r2SCAN+rVV10 gives a surface In atom (bonded to 5 O, and to F of the adsorbate; 1.0 Å below the adsorbate-free surface's top heavy atom; one of 4 alike) beside reacted NF3 (split into NO (with O from the slab, on O) and 3 × F (on In)) on clean In$_{2}$O$_{3}$(111) (bixbyite, space group Ia-3) (surface concentration Γ = 0.56 nm⁻²) (remark: other products may be lower) a smallest bond length d(In–O) of 2.15 angstrom, a distance from In to its farthest bonded O neighbor of 2.26 angstrom and a d(In–F_ads) of 2.24 angstrom.